Computed values

Within r2SCAN+U, SrBiVO5 (Pbca) is found to have a compression modulus of 69 GPa.
Ag3 In1 Li1 (No. 166) was studied in r2SCAN, where its shear modulus μ equals 15 GPa and its modulus of elasticity equals 42 GPa.
Within r2SCAN, HfTi4N6 (Cmcm) is found to have a volumetric mass density of 6.83 g/cc, an E$_{hull}$ (compound itself excluded from the hull) of 11 meV atom⁻¹, an E$_{coh}$ per atom of 6.73 eV/atom and an electronic DOS g(E$_{F}$) of 0.33 per eV per atom.
Zn18TaW17N36 (P-6m2) was studied in r2SCAN, where its net magnetization equals 0.0 Bohr magnetons per atom.
The (10-10) surface of Nb3S4 (P63/m) was studied in the study of adsorption in HSE06+D4 (starting from r2SCAN's structures), where its HSE06+D4 adsorption energy of hydrogen equals -1.22 eV.
Within r2SCAN, the (01$\bar{1}$5) face of Cu1 Li2 Mg2 (No. 166) is found to have an E$_{surf}$ of 0.8 J m⁻².
Within r2SCAN, Bi3 Ir3 O11 (No. 201) is found to have a compression modulus of 153 GPa.
Within r2SCAN+rVV10, Mg4 Pd1 Y1 (No. 63) is found to have a mean atomic volume of 23 Å3/atom.
The (11$\bar{2}$3) face of Mg2 Ni3 P1 (No. 166) (no spin) was studied in r2SCAN, where its E$_{surf}$ equals 1.6 J m⁻².
Within r2SCAN+rVV10, As24 Cd11 Mo1 (No. 3) is found to have a max. atomic moment of 2.50 Bohr magnetons, a μ$_{0M}$ of 0.00 T and a magnetic energy difference ΔE = E$_{other}$ − E$_{FM}$ (lowest-energy other order) of -36 meV per magnetic atom.
In1 S1 Te1 (No. 14) was studied in r2SCAN+rVV10, where its calculated band gap E$_{g}$ equals 0.6 eV.
The (101) face of Co1 Sn2 (No. 140) was studied in r2SCAN, where its vacuum work function equals 4.3 eV.
Be15FeO16 (Cm) was studied in r2SCAN (remark: the magnetic order is undecided), where its max. atomic moment equals 3.14 Bohr magnetons, its μ$_{0M}$ equals 0.20 T and its magnetic energy difference ΔE = E$_{other}$ − E$_{FM}$ (lowest-energy other order) equals 0.0 meV per magnetic atom.
RhBO3 (R-3c) was studied in HSE06, where its formation energy from the elements equals -1.7 eV/atom.
Within RPBE, the (010) surface of Sc5Sn (Cmcm) is found to have a N adsorption energy (RPBE) of -3.10 eV.
Ca7 Cd1 O32 Zr12 (No. 8) was studied in r2SCAN, where its volumetric mass density equals 4.48 g/cc, its E$_{hull}$ (compound itself excluded from the hull) equals 67 meV atom⁻¹ and its E$_{coh}$ per atom equals 6.84 eV/atom.
weberite-type Sm$_{3}$TaO$_{7}$ (No. 20) was studied in DD-r2SCANH (remark: 4f levels left out), where its calculated band gap E$_{g}$ equals 6.0 eV.
S4 Sc6 Si1 (No. 63) was studied in r2SCAN, where its compression modulus equals 97 GPa.
Hf replacing Sb (Hf$_{Sb}$) in Ge1 Sb2 Te4 (No. 160) was studied in a hydrogen-like model (on r2SCAN+rVV10's band mass) (remark: a hydrogen-like estimate), where its deepest defect energy level above the VBM or below the CBM, whichever is closer (DFT-HSE06) equals 0.00 eV and its ionisation energy of the Hf donor (E$_{CBM}$ − E$_{D}$) from HSE06 equals 0.00 eV.
Within HSE06, As4 Cd1 In4 Se1 (No. 160) is found to have a calculated band gap E$_{g}$ of 0.4 eV.
Within LDA, Si3 W5 (No. 140) is found to have a compression modulus of 295 GPa.
Within r2SCAN+rVV10, Hf2 Pt3 (No. 139) is found to have a shear modulus μ of 72 GPa and a modulus of elasticity of 194 GPa.
Within r2SCAN, Rb24Pb7RuF48 (P-1) is found to have a formation energy from the elements of -2.7 eV/atom.
The (12$\bar{1}$) face of Cd7 Mg16 Se16 Sn1 Te8 (No. 6) was studied in r2SCAN, where its E$_{surf}$ equals 0.4 J m⁻².